Calculated properties

1. polar orthorhombic (Pca21) ZrO2 with Ge on 6.25% of the cation sites, with the dopants filling adjacent cation planes in turn, normal to the polar phase's b axis, stress-free, Zr30Ge2O64 cell: LDA (remark: not checked against measurements) polycrystalline bulk modulus in the Hill approximation 216 GPa, isotropic aggregate shear modulus, (GV + GR)/2 95 GPa
2. polar orthorhombic (Pca21) ZrO2 with Lu on 18.8% of the cation sites and compensating vacancies on 4.69% of the O sites, stress-free, one quasi-random Zr26Lu6O61 cell, single domain, axis 1 the long one and 3 along the polarization as counted from fluorite: r2SCAN+rVV10 (remark: not checked against measurements; the polar phase is strongly distorted) piezoelectric strain coefficient d31 2.7 pm/V, piezoelectric strain coefficient d32 -3.0 pm/V, piezoelectric strain coefficient d15 3.1 pm/V, piezoelectric strain coefficient d24 8.8 pm/V
3. gas-phase dissociation [(ZnBr2)2]⁺ → ZnBr2⁺ + ZnBr2: ωB97M-V//ωB97X-D3(BJ) (remark: not checked against measurements) D(0 K) 1.37 eV
4. gaseous OsO2, name: osmium dioxide: ωB97M-V//ωB97X-D3(BJ) ionisation energy (vertical) 10.43 eV
5. bare (001) face of TiSi2 in the C54 structure (Strukturbericht notation), HfI4 adsorbed, surface cell area 1.57 nm²: rev-vdW-DF2//r2SCAN+rVV10 (remark: not checked against measurements; the slab has a lower form) molecular E_ads, negative for exothermic adsorption -4.61 eV
6. electron-impact fragmentation of CoOI2 gas into the cation CoI2⁺ and the atomic anion O⁻: PBE0-D3(BJ)//ωB97X-D3(BJ) (remark: not checked against measurements; a ground state's spin is unsure; an electronic state is unsure) reaction threshold energy from thermochemistry at 0 K 9.76 eV
7. alpha-quartz SiO2 (P3221), vacancy of Si, net spin 1 μB at charge -1 and 0 μB at charge -2, in a metastable form at charge -1: HSE06 (remark: one charge is never the lowest (negative U); such values missed their lab check) reorganization energy in charge state -1, from the optimized geometry of charge state -2 1.34 eV, Huang–Rhys S of the final charge state -1 after a vertical transition at the geometry of charge state -2 29, effective phonon energy at charge -1, -1/-2 configuration coordinate 39 meV, reorganization energy in charge state -2, from the optimized geometry of charge state -1 1.41 eV, Huang–Rhys S of the final charge state -2 after a vertical transition at the geometry of charge state -1 28, effective phonon energy at charge -2, -1/-2 configuration coordinate 43 meV
8. deposition reaction Ir(CH2CHCH2)3 + 9 NH3 → Ir + 9 HCN + 33/2 H2 (solid Ir, all other species gaseous): RPBE//rev-vdW-DF2 (remark: this method missed its lab check, putting depositions too far uphill) ΔE_rxn (electronic) 17.05 eV, reaction Gibbs energy at 200 °C with all gaseous species at partial pressures of 1 bar 3.56 eV, reaction Gibbs energy at 300 °C with all gaseous species at partial pressures of 1 bar 1.52 eV, reaction Gibbs energy at 400 °C with all gaseous species at partial pressures of 1 bar -0.57 eV
9. H_i in amorphous InGaZnO4, Zn-bound H in charge state 0, bond length 1.85 Å, min. H···O separation 2.37 Å: r2SCAN (remark: a learned potential made the glass) Bader charge on H -0.09 e
10. isolated Cd atom on substrate-free 1H-TaS2 single layer with a through-thickness S divacancy, one S atom missing from each face at the same lateral site, at the site where it adsorbs: rev-vdW-DF2 Bader charge on the Cd atom 0.32 e, Hirshfeld spin population of Cd, N↑ − N↓ 0.00 μB, net magnetic moment (spin) 0 μB, minimum Cd–Ta distance 2.99 angstrom
11. zinc-blende ZnSe (F-43m), B on Zn's site, charge +1: HSE06 distance between B and its 4 nearest Se neighbours 2.13 angstrom, radial force constant kr between B and each of its 4 nearest Se neighbours 4.0 eV/Å²
12. β-trisilicon tetranitride (P6_3/m, no. 176), chromium on the silicon site, charge -2, spin 2, about Cs symmetry, nucleus: Si with 4 N at 1.64 to 1.76 Å, 2.93 Å from the atom with the most spin, mean of 2 alike: PBEsol on HSE06 geometries integrated spin magnetization in the atom's Voronoi volume 0.039 electrons